formula & system & method & remark & result \\
\hline
an O vacancy near the interface of amorphous HfO2 on amorphous InGa3Zn2O8 & 2.0 Å into the amorphous HfO2 from interface 1, total charge +2, reaction: H in the O vacancy + H on a nearby anion → the vacancy + H2 & HISS + transition-state theory with a kT/h prefactor & one path at one site in one model; not checked against measurements & base-10 logarithm of the zero-point-corrected forward rate in s⁻¹ at 125 °C 3.2; base-10 logarithm of the zero-point-corrected forward rate in s⁻¹ at 400 °C 7.4; log10(k_rev/s⁻¹) with zero-point energy correction at 125 °C 5.5; log10(k_rev/s⁻¹) with zero-point energy correction at 400 °C 8.8 \\
a C dangling bond (backed by three Si, a C adatom over a second-layer C) near the interface of nitrided SiO2 on the polar faces of 4H-SiC & 0.5 Å into the amorphous SiO2 from interface 1, the Si face, (0001), of 4H-SiC against nitrided SiO2, total charge +1, reaction: C-H + H in a bond of the channel → bare C + H2 & HISS + transition-state theory with a kT/h prefactor & one path at one site in one model; the bonds that change differ from those named; an end point may not be fully relaxed; more than one step, with one saddle converged; the same calculation in HSE06 missed its lab check & base-10 logarithm of the zero-point-corrected forward rate in s⁻¹ at 125 °C -4.3; base-10 logarithm of the zero-point-corrected forward rate in s⁻¹ at 400 °C 2.9 \\
a regular Hf-O bond near the interface of amorphous HfO2 on amorphous InGaZn4O7 & 0.9 Å into the amorphous HfO2 from interface 1, total charge 0, reaction: Hf-O + H2 → Hf-H + H-O & r²SCAN + transition-state theory with a kT/h prefactor & one path at one site in one model; the reactants have a lower arrangement; not checked against measurements & base-10 logarithm of the zero-point-corrected forward rate in s⁻¹ at 125 °C 10.9; base-10 logarithm of the zero-point-corrected forward rate in s⁻¹ at 400 °C 11.9 \\
a regular Si-Si bond near the interface of SiO2 on Si(001) (model 3) & 1.6 Å into the Si from interface 1, total charge 0, reaction: Si-Si + H2O → Si-OH + H-Si & HSE06 + transition-state theory with a kT/h prefactor & one path at one site in one model; may include a change elsewhere in the stack; not checked against measurements & base-10 logarithm of the zero-point-corrected forward rate in s⁻¹ at 125 °C -22.5; base-10 logarithm of the zero-point-corrected forward rate in s⁻¹ at 400 °C -7.8; log10(k_rev/s⁻¹) with zero-point energy correction at 125 °C -27.5; log10(k_rev/s⁻¹) with zero-point energy correction at 400 °C -10.8 \\
O vacancy near the Al2O3/As-terminated GaAs(001) interface & 1.8 Å into the amorphous Al2O3 from interface 1, the upper As-terminated (001) face of GaAs against Al2O3, total charge +1, reaction: H in the O vacancy → the vacancy + H on a nearby anion & r²SCAN + transition-state theory with a kT/h prefactor & one path at one site in one model; not checked against measurements & base-10 logarithm of the zero-point-corrected forward rate in s⁻¹ at 125 °C -11.6; base-10 logarithm of the zero-point-corrected forward rate in s⁻¹ at 400 °C -1.4; log10(k_rev/s⁻¹) with zero-point energy correction at 125 °C 4.6; log10(k_rev/s⁻¹) with zero-point energy correction at 400 °C 8.3 \\
regular hafnium-oxygen bond near the interface of amorphous HfO2 on amorphous In2O3 & 2.0 Å into the amorphous HfO2 from interface 1, total charge 0, reaction: Hf-O + H2 → Hf-H + H-O & r²SCAN + transition-state theory with a kT/h prefactor & one path at one site in one model; may include a change elsewhere in the stack; not checked against measurements & base-10 logarithm of the zero-point-corrected forward rate in s⁻¹ at 125 °C 3.2; base-10 logarithm of the zero-point-corrected forward rate in s⁻¹ at 400 °C 7.4; log10(k_rev/s⁻¹) with zero-point energy correction at 125 °C 7.9; log10(k_rev/s⁻¹) with zero-point energy correction at 400 °C 10.2 \\
AsGaIn≡As• near Al2O3 on As-terminated In0.5Ga0.5As(001) & 1.4 Å into the In0.5Ga0.5As from interface 2, the lower As-terminated (001) face of In0.5Ga0.5As against Al2O3, total charge 0, reaction: among the atoms of As• + HCl, a step that breaks As-H and forms As-H & RPBE + transition-state theory with a kT/h prefactor & one path at one site in one model; a more direct path may be much lower; not checked against measurements & base-10 logarithm of the zero-point-corrected forward rate in s⁻¹ at 125 °C -3.2; base-10 logarithm of the zero-point-corrected forward rate in s⁻¹ at 400 °C 3.6; log10(k_rev/s⁻¹) with zero-point energy correction at 125 °C -5.1; log10(k_rev/s⁻¹) with zero-point energy correction at 400 °C 2.5 \\
O vacancy in the vicinity of the a-InGaZn4O7/a-Al2O3 interface & 6.7 Å into the amorphous InGaZn4O7 from interface 2, total charge 0, reaction: the O vacancy + H2 → 2 H on its cations & RPBE + transition-state theory with a kT/h prefactor & one path at one site in one model; not checked against measurements & base-10 logarithm of the zero-point-corrected forward rate in s⁻¹ at 125 °C 5.1; base-10 logarithm of the zero-point-corrected forward rate in s⁻¹ at 400 °C 8.5 \\